cadmoselite (CdSe) | SCAN | bulk modulus: 52 GPa [experiment: bulk modulus = 53 GPa]
Heusler Rh2MnGe (Fm-3m) | r2SCAN0 | spin moment of Rh: 0.53 μB | spin moment of Mn: 4.16 μB
beta-K2SO4-type Tl2SeO4 | LAK | formation energy: -1.03 eV/atom [experiment: formation enthalpy = -635.8 kJ/mol (298.15 K, solubility measurements)]
CdI2-type MgI2 | SCAN | computed band gap: 4.18 eV